Calculated properties

Re<sub>3</sub>La<sub>2</sub>B<sub>7</sub> in Pcca / DFT-r2SCAN / Bader volume averaged over La sites 19.4 Å³ / Bader volume averaged over Re sites 16.2 Å³ / Bader volume averaged over B sites 9.2 Å³
Cd2(AsO4)F in C2/c / DFT-r2SCAN / Bader volume averaged over Cd sites 15.1 Å³ / Bader volume averaged over As sites 7.7 Å³ / Bader volume averaged over O sites 15.4 Å³ / Bader volume averaged over F sites 14.2 Å³
Ga<sub>3</sub>Pd<sub>2</sub>Rh<sub>3</sub> in Immm / DFT-r2SCAN / Bader volume averaged over Rh sites 16.3 Å³ / Bader volume averaged over Pd sites 15.3 Å³ / Bader volume averaged over Ga sites 10.8 Å³
VCr2B2 in P4/mbm / DFT-r2SCAN / Bader volume averaged over V sites 9.1 Å³ / Bader volume averaged over Cr sites 9.3 Å³ / Bader volume averaged over B sites 8.9 Å³
K2Se2S in Cmc21 / r2SCAN+rVV10 / Bader volume averaged over K sites 21.7 Å³ / Bader volume averaged over Se sites 37.6 Å³ / Bader volume averaged over S sites 27.4 Å³
Pu<sub>2</sub>YTl<sub>3</sub>Te<sub>6</sub> in C2/m / r2SCAN+rVV10 / Bader volume averaged over Tl sites 32.3 Å³ / Bader volume averaged over Y sites 16.7 Å³ / Bader volume averaged over Pu sites 23.5 Å³ / Bader volume averaged over Te sites 43.4 Å³
PdBa in Pnma / DFT-r2SCAN / Bader volume averaged over Ba sites 29.3 Å³ / Bader volume averaged over Pd sites 31.8 Å³
Fe<sub>2</sub>La<sub>2</sub>O<sub>3</sub>S<sub>2</sub> in I4/mmm / DFT-r2SCAN / Bader volume averaged over La sites 19.0 Å³ / Bader volume averaged over Fe sites 10.4 Å³ / Bader volume averaged over O sites 12.6 Å³ / Bader volume averaged over S sites 24.7 Å³
AuYLa<sub>2</sub> in P4mm / DFT-r2SCAN / Bader volume averaged over La sites 33.9 Å³ / Bader volume averaged over Y sites 21.8 Å³ / Bader volume averaged over Au sites 33.5 Å³
AlInIr<sub>2</sub> in P4/mmm / DFT-r2SCAN / Bader volume averaged over Ir sites 21.1 Å³ / Bader volume averaged over In sites 13.9 Å³ / Bader volume averaged over Al sites 4.2 Å³
Sc<sub>9</sub>Te<sub>2</sub> in Cmc2<sub>1</sub> / DFT-r2SCAN / Bader volume averaged over Sc sites 20.8 Å³ / Bader volume averaged over Te sites 37.1 Å³
Ru<sub>6</sub>NiNb<sub>5</sub> in Immm / DFT-r2SCAN / Bader volume averaged over Nb sites 12.8 Å³ / Bader volume averaged over Ni sites 12.7 Å³ / Bader volume averaged over Ru sites 17.7 Å³
AgCl<sub>3</sub> in R-3m / r2SCAN+rVV10 / Bader volume averaged over Ag sites 18.8 Å³ / Bader volume averaged over Cl sites 27.5 Å³
Rb2BiHBr6 in Cm / r2SCAN+rVV10 / Bader volume averaged over Rb sites 30.4 Å³ / Bader volume averaged over Bi sites 22.2 Å³ / Bader volume averaged over H sites 3.8 Å³ / Bader volume averaged over Br sites 40.1 Å³
FrBiO3 in R-3 / DFT-r2SCAN / Bader volume averaged over Fr sites 39.3 Å³ / Bader volume averaged over Bi sites 13.8 Å³ / Bader volume averaged over O sites 17.3 Å³
WFr<sub>3</sub>F<sub>7</sub> in P4/mbm / r2SCAN+U / Bader volume averaged over Fr sites 39.7 Å³ / Bader volume averaged over W sites 11.3 Å³ / Bader volume averaged over F sites 16.5 Å³
CuRh<sub>3</sub>Ca<sub>2</sub>Sb<sub>4</sub> in P-4m2 / DFT-r2SCAN / Bader volume averaged over Ca sites 14.7 Å³ / Bader volume averaged over Rh sites 22.7 Å³ / Bader volume averaged over Cu sites 16.2 Å³ / Bader volume averaged over Sb sites 25.1 Å³
Zn<sub>4</sub>RuHf in F-43m / DFT-r2SCAN / Bader volume averaged over Hf sites 13.8 Å³ / Bader volume averaged over Ru sites 20.0 Å³ / Bader volume averaged over Zn sites 12.9 Å³
K3Re2OBr10 in I422 / r2SCAN+rVV10 / Bader volume averaged over K sites 21.6 Å³ / Bader volume averaged over Re sites 13.9 Å³ / Bader volume averaged over O sites 12.4 Å³ / Bader volume averaged over Br sites 36.3 Å³
C<sub>4</sub>H<sub>14</sub>N<sub>2</sub>O<sub>16</sub>Se<sub>6</sub>Zn<sub>2</sub> in P-1 / r2SCAN+rVV10 / Bader volume averaged over N sites 10.3 Å³ / Bader volume averaged over H sites 4.2 Å³ / Bader volume averaged over Zn sites 8.7 Å³ / Bader volume averaged over C sites 8.2 Å³ / Bader volume averaged over Se sites 15.2 Å³ / Bader volume averaged over O sites 14.8 Å³
Zr<sub>3</sub>CaN<sub>4</sub> in P6<sub>3</sub>/mmc / DFT-r2SCAN / Bader volume averaged over Ca sites 11.9 Å³ / Bader volume averaged over Zr sites 11.3 Å³ / Bader volume averaged over N sites 13.8 Å³
C<sub>10</sub>H<sub>18</sub>MnN<sub>4</sub>O<sub>10</sub> in C2/m / r2SCAN+U+rVV10 / Bader volume averaged over N sites 13.5 Å³ / Bader volume averaged over H sites 2.8 Å³ / Bader volume averaged over Mn sites 10.3 Å³ / Bader volume averaged over C sites 9.0 Å³ / Bader volume averaged over O sites 17.1 Å³
IrCa<sub>3</sub> in Pnma / DFT-r2SCAN / Bader volume averaged over Ca sites 18.7 Å³ / Bader volume averaged over Ir sites 58.9 Å³
InPF<sub>6</sub> in R-3m / DFT-r2SCAN / Bader volume averaged over In sites 29.7 Å³ / Bader volume averaged over P sites 2.2 Å³ / Bader volume averaged over F sites 14.6 Å³